Simulation summary

Q: What does r2SCAN meta-GGA give for Sb diffusion in bulk fcc Ir (remark: this method missed its lab check)?
A: The energy of substitutional Sb relative to the lowest-energy Sb configuration there is 0.00 eV and the energy of the Sb_Ir–v_Ir pair above the most favourable Sb configuration there is 1.04 eV.